Calculated properties

* Co atom dissolved interstitially in amorphous Al$_{3}$O$_{3}$N, charge +3 e, most stable site in each amorphous cell, cell-averaged: r²SCAN (remark: a learned potential made the glass) Bader charge of Co 1.30 e, net spin moment 3 μB